Simulation summary

- V2ZrN (Cmmm, no. 65): MACE-MPA-0 (machine-learned potential) (remark: without LO-TO splitting) top optical phonon 487 cm-1
- Hf2ZrIn (P4/mmm): HSE06 hybrid DFT (remark: without LO-TO splitting) top optical phonon 173 cm-1
- Pt2IBr3 (P1, no. 1), -3% biaxial strain in the (001) plane, other dimensions held: r2SCAN meta-GGA (remark: without LO-TO splitting) top optical phonon 240 cm-1
- AgGaTe2 (I-42d, no. 122), -2.25% uniaxial strain along [110]: DFT (PBEsol) (remark: without LO-TO splitting) top optical phonon 204 cm-1
- PtTiTe3S (P3m1): r2SCAN+D3(BJ) (remark: without LO-TO splitting) top optical phonon 273 cm-1
- LaInS2 (P63/mmc, no. 194): DFT (PBEsol) (remark: without LO-TO splitting) top optical phonon 257 cm-1
- Y4NS3 (I4/mmm, no. 139): DFT (PBEsol) (remark: without LO-TO splitting) top optical phonon 395 cm-1
- NaInO2 (I-42d): r2SCAN+D3(BJ) (remark: doubtful: it relaxed to a cell whose proportions differ from the given one's by over 8%; without LO-TO splitting) top optical phonon 614 cm-1